rev-vdW-DF2 gives cyclo[C(C(C)2)CCC(CH3)(O)CHCH] adsorbed on Ru(10-11) a shortest bond from adsorbate C to surface Ru of 1.92 Å, a shortest bond from adsorbate O to surface Ru of 2.06 Å, a longest C-C bond length within the adsorbate of 1.54 Å and a C-O bond length within the adsorbate of 1.46 Å.